With ωB97M-V//ωB97X-D3(BJ), we obtain for gaseous GaMe(SiCl3) (name: methyl(trichlorosilyl)gallium) (remark: not checked against measurements) an adiabatic ionization energy (AIE) of 6.42 eV.

With r²SCAN+rVV10, we obtain for a surface Al atom (bonded to 6 Ru and 3 Al, and to F of the adsorbate; level with the adsorbate-free surface's top heavy atom) beside reacted ClF3 (split into Cl (on Al and Ru), F (on Al and Ru) and 2 × F (on Al)) on bare RuAl(110) (coverage 1.00 per nm²) (remark: other products may be lower) a length of the shortest aluminum–ruthenium bond of 2.51 angstrom, a maximum Al–Ru bond length of 2.78 angstrom, a min. Al-Al bond distance of 2.84 angstrom, a d_max(Al–Al) of 3.02 angstrom and a substrate–adsorbate bond distance d(Al–F) of 1.76 angstrom.

Calculations on MoO2Cl2 adsorbed on a full inhibitor layer of hexafluoroacetylacetone (enol) (bound by Hhfac + NH2* → C5HO2F6* + NH3; 1.7 per nm²) on amorphous Si3N4 with 4.3×10¹⁴ cm⁻² NH2 and 4.3×10¹⁴ cm⁻² NH (slab cell with a surface area of 1.16 nm²) with optB88-vdW//r²SCAN+rVV10 (remark: not checked against measurements; one patch of a glass that a learned potential made; the slab has a lower form) yield a molecular ΔE_ads (negative for binding) of -0.53 eV.

Calculations on zinc in an interstitial position (Zn_i) in rutile (titanium dioxide) with DD-RSH-CAM yield a nearest-neighbour Zn–O distance, charge state +2 of 1.87 angstrom and a nearest-neighbour Zn–O distance, charge state +1 of 1.87 angstrom.

With HSE06-D3(BJ)//r²SCAN+rVV10, we obtain for the reaction Ni(CF3COO)* + Cl* → Ni vacancy + NiCl(CF3COO)(g) at a top Ni atom (originally bonded to 5 Cl) on NiCl2(10-14) (1.44 nm² cell) (remark: not checked against measurements) an E_des(etch product) of 3.11 eV.

With r2SCAN, we obtain for a Zn atom (bonded to 5 O and 1 H; to 5 O without the defect; 1.86 Å from the defect) at interstitial H (charge -1; as H on metal; nearest metals Zn at 1.7 Å, Zn at 1.9 Å, In at 2.2 Å, Zn at 2.7 Å and Ga at 3.5 Å) in amorphous InGaZnO_x (In/Ga/Zn molar ratio 1/1/2) (remark: not checked against measurements; a learned potential made the glass; usually not the lowest form at this charge; without the cell's charged background, about 0.2 eV higher per unit of positive charge; with the core hole its sign may differ) a Zn 1s binding energy shift without final-state effects, relative to the Zn average in the defect-free film of -0.02 eV and an initial-state Zn 1s core-level binding energy shift relative to the same atom in the defect-free structure of -0.07 eV.

With HSE06 on r²SCAN geometries, we obtain for a Zn atom (bonded to 4 O at 1.94 to 2.07 Å) in amorphous InGaZnO4 of low density (5.53 g/cm³) (defect-free, quenched sample 5) (remark: such values missed their lab check; a learned potential made the glass) a ⁶⁷Zn quadrupole coupling constant (C_Q) of 19.8 MHz.

Calculations on the gas-phase EI fragmentation pathway RuF(CO)2 + e⁻ → [RuF(CO)]⁺ + CO + 2e⁻ with r²SCAN-D4//ωB97X-D3(BJ) (remark: not checked against measurements; a ground state's spin is unsure) yield a thermochemical threshold Eth(0 K) of 11.43 eV.

Calculations on the gas-phase dissociative electron attachment e⁻ + GaCp → Ga + Cp⁻ with ωB97M-V//ωB97X-D3(BJ) (remark: not checked against measurements) yield a thermochemical threshold Eth(0 K) of 1.82 eV.

With PBEsol on rescaled r²SCAN geometries, we obtain for a free-standing 1.52 nm diameter [110] nanowire of RhAl (Pm-3m) (58 atoms per repeat, as Al29Rh29) (remark: not checked against measurements) an energy ΔE above the bulk crystalline phase (T = 0 K) of 0.561 eV/atom and an energy relative to bulk, normalised to the nominal surface area (T = 0 K) of 2.60 J m⁻².

With r²SCAN-D4//PBE0-D3(BJ), we obtain for the gas-phase reaction In(NEt2)3 → InH(NEt2)2 + EtN=CHMe (remark: not checked against measurements) a ΔH‡ (298 K), one step of 127.5 kJ mol⁻¹.

With r²SCAN+rVV10 on rescaled PBEsol geometries, we obtain for the (3 2 -1) facet of molybdenum disilicide (C11b structure, unreconstructed, vicinal to (110), lowest-energy edge termination in PBEsol at midway chemical potentials, whose least coordinated atom is Si with 5 neighbours, stoichiometric) (remark: not checked against measurements) an electron work function of 4.4 eV.

With PBE0-D3(BJ)//ωB97X-D3(BJ), we obtain for the gas-phase dissociation SiClBr2 → SiBr2 + Cl (remark: not checked against measurements) a ΔE_diss(0 K) of 3.01 eV.

With rev-vdW-DF2, we obtain for a parallel bilayer of HfS2 on ZrS2 midway between AbC AbC and AbC BcA stacking (sites lettered from the bottom, anions in capitals, strained to a common lattice) (remark: not checked against measurements) a potential step (top vacuum minus bottom vacuum) of 28.5 mV.

Calculations on the decomposition of chemisorbed or physisorbed CH3 to surface-bound CH2 and H on Al/Sc-terminated Al3Sc(111) with rev-vdW-DF2 (remark: this method missed its lab check) yield an ETS − EIS, with the adsorbed reactant as initial state of 0.99 eV.

With r²SCAN-D4//ωB97X-D3(BJ), we obtain for the gas-phase dissociative ionization e⁻ + SbH(NHMe)2 → SbH(NHMe) + NHMe⁺ (rearranged) + 2 e⁻ (remark: not checked against measurements) a thermochemical threshold Eth(0 K) of 8.38 eV.

With CCSD(T)//ωB97X-D3(BJ), we obtain for the reaction SiH(OH)2(g) → Si(OH)2(g) + H(g) (remark: not checked against measurements) a ΔE_diss(0 K) of 1.70 eV.

With PBEsol on rescaled r²SCAN geometries, we obtain for ruthenium monosilicide (Pm-3m) (remark: not checked against measurements) a bulk ballistic conductance per unit area along [001] at 300 K of 0.455 ×10¹⁵ S/m².

With r2SCAN, we obtain for an O atom (bonded to 3 In; 3.00 Å from the defect) at an O vacancy holding one H (charge +1; as H on metal; the missing O was bonded to 3 In; nearest metals In at 2.0 Å, In at 2.2 Å, In at 2.5 Å, In at 3.2 Å and In at 3.7 Å) in amorphous In2O3 (remark: not checked against measurements; a learned potential made the glass; without the cell's charged background, about 0.2 eV higher per unit of positive charge; with the core hole its sign may differ) an O 1s binding energy shift without final-state effects, relative to the O average in the defect-free film of -0.20 eV and an initial-state O 1s core-level binding energy shift relative to the same atom in the defect-free structure of -0.06 eV.

With HSE06, we obtain for O_i in an a-Ta2O5 stack with TiN(001) electrodes on both sides (at a depth of 2.2 Å into the electrode from interface 1, 8.6×10¹³ cm⁻²) (remark: one site in one model; the defect moves or rebonds away from this site; the oxide holds a little charge at the Fermi level; only its sign was checked against measurements) a shift of the metal/oxide barrier for electrons (positive toward higher effective work function) of -0.04 eV.

With ωB97M-V//r²SCAN+rVV10, we obtain for the reaction HfH* + F* + SiH4(g) → HfH2* + SiH3F(g) at a top Hf atom (originally bonded to 5 F and 1 O) on a-HfO2 with 6.7 F/nm² (A = 1.19 nm² per surface cell) (remark: not checked against measurements; one patch of a glass that a learned potential made; the surface is metastable, as it has a lower form) a reaction energy of the ligand's uptake of 0.91 eV.

Calculations on the reaction [C2H3O2]* + Hf(OtBu)4 → OtBu* + [C2H3O2]Hf(OtBu)3* (Hf(OtBu)4 = tetrakis(tert-butoxo)hafnium) at a full inhibitor layer of acetic acid (bound by AcOH → C2H3O2* + ½ H2; 7.4 per nm²), less one molecule per cell, on bare W(110) slab (slab cell with a surface area of 1.48 nm²) with rev-vdW-DF2//r²SCAN+rVV10 (remark: not checked against measurements; from a constrained structure, not a true saddle) yield a saddle-point energy relative to the isolated reactants of 6.45 eV and an activation energy from the adsorbed state of 6.97 eV.

Calculations on Lu6MoSb2 (P-62m) (after r2SCAN structural relaxation) with PBEsol + Boltzmann transport with a constant mean free path (remark: not checked against measurements; without dispersion, so weakly bound layers or chains may lie too far apart) yield an orbital MR (B ⊥ I, Bλ = 100 T nm, three-axis average) of 3.5 %, an orbital MR (B ⊥ I, Bλ = 1000 T nm, three-axis average) of 150 %, a three-axis-averaged longitudinal orbital magnetoresistance at Bλ = 100 T·nm of 1.2 % and a three-axis-averaged longitudinal orbital magnetoresistance at Bλ = 1000 T·nm of 21 %.

Calculations on the reaction Ga(CH3)3(g) + H* → Ga(CH3)2* + CH4(g) (exchange with a surface group; the molecule's C atom bonds to the surface group's H atom, and the rest of the molecule stays on the surface) at a surface N atom on H-precovered AlN(000-1) (θ_H = 0.75 ML, cell area 1.00 nm²) with transition-state theory on HSE06-D3(BJ)//r²SCAN+rVV10 (remark: not checked against measurements) yield a log rate (base 10, s⁻¹ per free site) with the gas at 1 Torr as the initial state, at 1100 °C of 1.5, a log rate (base 10, s⁻¹ per free site) with the gas at 1 Torr as the initial state, at 1350 °C of 1.3, a log rate (base 10, s⁻¹ per free site) with the gas at 1 Torr as the initial state, at 1600 °C of 1.3, a lg(k/s⁻¹), adsorbed state → TS, at 1100 °C of 8.8, a lg(k/s⁻¹), adsorbed state → TS, at 1350 °C of 9.6 and a lg(k/s⁻¹), adsorbed state → TS, at 1600 °C of 10.2.

With transition-state theory on ωB97M-V//r²SCAN+rVV10, we obtain for the reaction O-H* + MoOCl4 → O-MoOCl3* + HCl on alpha-cristobalite SiO2(101) with 4.9 surface hydroxyls per nm² present as single silanols (1.63 nm² slab cell, gas phase at 10 Pa) (remark: r2SCAN+rVV10 missed its lab check on sticking probabilities; a lower path may exist) a base-10 logarithm of the per-site net rate in s⁻¹ at 150 °C, assuming no competing reactions of 0.7, a base-10 logarithm of the per-site net rate in s⁻¹ at 250 °C, assuming no competing reactions of 0.5, a base-10 logarithm of the per-site net rate in s⁻¹ at 350 °C, assuming no competing reactions of 0.3 and a base-10 logarithm of the per-site net rate in s⁻¹ at 450 °C, assuming no competing reactions of 0.3.

Calculations on Ca on Si's site in 3C-SiC (F-43m) (charge +1, 3 unpaired electrons, no free-carrier scattering) with HSE06 (partly with r²SCAN force constants) + T-matrix and Boltzmann transport (remark: the same calculation in r2SCAN missed its lab check on dopants that give free carriers; the defect's scattering is probably a little low; leaves out scattering by the defect's spin or reorientation; may not be converged in the phonon mesh; from a small supercell, whose images affect the defect strongly) yield a lattice thermal conductivity (LTC) with 1 × 10^17 defects/cm^3 at T = 300 K of 537 W/m-K, a phonon heat conductivity for 1 × 10¹⁸ defects per cubic centimetre at 300 K of 508 W/m-K, a lattice heat conductivity for 1 × 10¹⁹ defects per cubic centimeter at 300 K of 383 W/m-K and a kph (300 K, defect conc. 1e20 cm⁻³) of 162 W/m-K.

With HSE06, we obtain for B on Al's site in InAl7N8 (Cm) (an ordered alloy, on the 4b site with 4 N neighbours at a mean 1.89 Å) a nearest-neighbour B–N distance, charge state +1 of 1.50 angstrom, a magnitude of the B displacement from its lattice site for defect charge +1 of 0.56 angstrom, a nearest-neighbour B–N distance, charge state 0 of 1.61 angstrom and a magnitude of the B displacement from its lattice site for defect charge 0 of 0.04 angstrom.

With RPBE on rescaled rev-vdW-DF2 geometries, we obtain for substitutional Sn at the Al site 2.1 Å below the Al/Co-terminated CoAl(110) surface (remark: the same calculation in rev-vdW-DF2 missed its lab check on pure metals) a substitution energy referenced to solid α-Sn and solid Al of 1.77 eV and a ΔE_seg (this site minus the equivalent site at 4.1 Å depth) of -0.19 eV.

Calculations on Al_Ga defect near the interface between amorphous Al2O3 and the amorphous InGaZnO4 beneath it (2.2 Å from interface 1 on the amorphous InGaZnO4 side) with TASK (remark: one site in one model; a metastable level in HSE06; includes a wider rearrangement of the stack; the same calculation in HSE06 missed its lab check) yield a +2/+1 CTL referenced to the VBM of amorphous InGaZnO4 of 0.99 eV.

Calculations on wurtzite AlN with Sc on 16.7% of the cation sites ((0001) film at -2% biaxial strain, one quasi-random Al40Sc8N48 cell) with r2SCAN (remark: not checked against measurements) yield a longitudinal bulk acoustic wave velocity along the c axis, open circuit of 10.34 km/s.

With PBEsol, we obtain for Y-doped zinc-blende Al0.75Sc0.25N (16.7% of cations replaced) (0 GPa, Al28Sc12Y8N48 quasirandom supercell, single configuration) (remark: not checked against measurements) a unit-cell edge length a of 4.630 angstrom.

With r²SCAN+rVV10, we obtain for a polar o-phase (Pca21) ZrO2 (011) film with 8 layers of metal ions and vacuum on both sides (biaxially strained by -1.5%, bare surfaces, polar axis [001], surface polarity assigned as cut) (remark: not checked against measurements; the film left that phase as it relaxed, and what it became depends on the search) an effective coordination number in cation layer 1, counted from the positively polarized surface of 5.7, an effective coordination number in cation layer 2, counted from the positively polarized surface of 6.6, an effective coordination number in cation layer 3, counted from the positively polarized surface of 6.4, an effective coordination number in cation layer 4, counted from the positively polarized surface of 6.5, an effective coordination number in cation layer 5, counted from the positively polarized surface of 6.5 and an effective coordination number in cation layer 6, counted from the positively polarized surface of 6.4.